Calculated properties

[PBEsol at r²SCAN's lattice] cubic diamond (carbon), C–C complex (Cᵢ–Cᵢ), charge +1, C2h symmetry, local vibrational mode: the highest of 5 found about its light atoms, shared by the defect's C and C (remark: the defect has a further local mode, which wasn't calculated): harmonic wavenumber ν̃ = 1936 1/cm
[ωB97M-V/SMD//B3LYP-D4 with no outer waters and a literature proton hydration energy] formation of neutral [CoCl(OH)(H₂O)₃] plus H₂O and H⁺ from the [CoCl(H₂O)₅]⁺ cation in water (remark: this method missed its lab check; the method's mean absolute error on like measurements is 4.1 log units): dissociation constant (pKa, 25 °C) = 8.7, standard reaction Gibbs energy at 25 °C = 49.4 kJ/mol
[r²SCAN+rVV10//rev-vdW-DF2] SiH2 adsorbed on Mo/Si-terminated tetragonal MoSi2(110) (remark: the same calculation in rev-vdW-DF2 missed its lab check): E_f (vs. SiH₄(g), H₂(g)) = -1.15 eV
[TASK] interstitial H near the SiO₂/Si₀.₅Ge₀.₅(001) interface, with the Si₀.₅Ge₀.₅ strained to Si, 0.4 Å deep in the amorphous SiO₂ measured from interface #1, number of Si bonds 1 for charge +1 e and 1 for charge -1 e (remark: one site in one model; shallow levels aren't counted; includes a wider rearrangement of the stack): equilibrium trap charge state with the Fermi level at E_v of Si₀.₅Ge₀.₅ = 1 e, q(E_F = E_CBM), Si₀.₅Ge₀.₅ = -1 e
[transition-state theory on r²SCAN+rVV10 (no better than guessing on published processes)] bare W(110) surface versus an amorphous Si₃N₄ surface with 4.3 NH₂ per nm² and 4.3 NH per nm², initial uptake of HfCl4 after the inhibitor 1-hexyne (100 Pa; a layer with a one-molecule gap in each cell wherever it stays), gas-phase precursor at a pressure of 10 Pa (remark: this method missed its lab check on sticking probabilities; first steps on ideal surfaces, not a film's selectivity; one patch of a glass that a learned potential made; the slab has a lower form; this approach missed its lab check on selectivity; uptake on Si3N4 may be too high; uptake on W(110) is rough): log10 of the ratio of the uptake rate on W(110) to that on Si₃N₄ at 150 °C = -15.4
[PW6B95-D3(BJ)//ωB97X-D3(BJ)] gas-phase protolysis Rh(CH2CHCHCH2)Cp + HCOOH → Rh(CH2CHCHCH2)(HCOO) + CpH (remark: the same calculation in ωB97M-V missed its lab check on activation energies): ΔH‡(298 K) relative to separated reactants on the singlet surface = 118.2 kJ/mol
[ωB97M(2)//PBE0-D3(BJ)] gas-phase reaction TaCl4(dmp) → TaCl4 + dmp, dmp: 3-dimethylaminopropyl (remark: not checked against measurements): BDE at 298 K = 325.4 kJ/mol
[r²SCAN ΔSCF on r²SCAN+rVV10 geometries] bare RuAl(110) surface, Al atom (bonded to 3 Cl, and to 2 Ru and Al of the surface) of intact adsorbed AlCl3, coverage = 1.00/nm2 (remark: not checked against measurements; at best metastable, as a reacted form is lower): shift in Al 2p3/2 core ionisation energy (binding energy plus adsorbate-free surface work function) relative to aluminum attached to 3 Cl in AlCl₃ gas = -3.97 eV, Al 2p3/2 binding-energy shift excluding final-state relaxation, with the pre-adsorption surface work function added (reference: Al bonded to 3 Cl in gas-phase AlCl₃) = -1.15 eV, Al 2p3/2 binding-energy shift due to final-state effects, relative to aluminum bonded to 3 chlorine atoms in gaseous AlCl₃, after adding the work function of the surface without adsorbates = -2.82 eV
[PBEsol ΔSCF on r²SCAN+rVV10 geometries] pristine iridium (111) substrate, surface Ir atom (bonded to 9 Ir, and to S of the adsorbate; 0.1 Å above the adsorbate-free surface's top heavy atom; one of 3 alike) beside reacted COS (split into CO (on Ir) and S (on Ir)), coverage = 0.98/nm2 (remark: its lab check passed, but had no case like this; other products may be lower): Ir 4f7/2 core-electron binding energy (CEBE) from E_F on a scale anchored to one measured line = 60.53 eV, iridium 4f7/2 core-electron binding energy shift (ΔCEBE) from the same level in the substrate = -0.27 eV
[DFT (r2SCAN)] hexagonal Zr (zirconium) in P6₃/mmc, substitutional La solute on the Zr site at the (0001) deformation fault (I2) (remark: not checked against measurements): E_seg at the site nearest the fault plane, negative for binding = -0.272 eV
[DFT (PBEsol)] wurtzite GaN containing 8.33 at.% yttrium relative to total cations, zero stress, single Ga₄₄Y₄N₄₈ SQS, monodomain state (remark: the same calculation in r2SCAN+rVV10 missed its lab check): piezoelectric modulus d33 = 5.1 pm/V, piezoelectric modulus d31 = -2.4 pm/V, piezoelectric modulus d15 = -3.7 pm/V, thin-film piezoelectric coefficient d33,f along c, substrate-clamped = 3.52 pm/V
[hybrid DFT (HSE06)] monoclinic InGaZnO₄ (IGZO) in P2/m, Se atom occupying an O lattice site (SeO), cations ordered, O site, first shell of 1 Ga + 3 In with mean distance 2.15 Å, m_tot = 1 μB at q = +1 and 0 μB at q = 0, metastable (not lowest-energy) state at q = +1 (remark: one charge is never the lowest (negative U); such values missed their lab check): full width at half maximum of the emission band at 0 K for electron capture at charge +1 = 0.47 eV
[RPBE on r²SCAN geometries] tetragonal Ta₄N₃ in I4/mmm, Mo atom occupying a Ta lattice site (MoTa), ordered alloy, lowest-energy inequivalent site (remark: not checked against measurements): dissolution energy of Mo with elemental bulk Mo and Ta as reference states = 0.98 eV
[optB88-vdW//rev-vdW-DF2] Mo(321) with adsorbed CH₃C(CH₃)NH (remark: the same calculation in rev-vdW-DF2 missed its lab check): E_ads (negative if bound) = -2.37 eV, formation energy taking CH₄(g), NH₃(g) and H₂(g) as reference states = 0.71 eV
[HISS] single N-for-O substitution in amorphous-phase Ga₂O₃, site: O, original coordination: 3 Ga (1.83, 1.91, 1.92 Å), Fermi level: CBM, reference states: ½N₂ and ½O₂ (remark: a learned potential made the glass; not checked against measurements, and a related check on crystals missed; one site in one model): defect formation energy, q = +1 = 7.27 eV, defect formation energy, q = -1 = 2.64 eV
[DFT (r2SCAN)] host-network oxygen near the interface of a-InGaZnO₄ covered by a-SiO₂, 3.3 Å into the amorphous InGaZnO4 from interface 1, total charge +1, reaction: O-H → H on another O, sought towards the channel's middle (remark: one path at one site in one model; the products have a lower arrangement; not checked against measurements): activation energy of the reverse reaction = 0.40 eV, reaction energy = 0.02 eV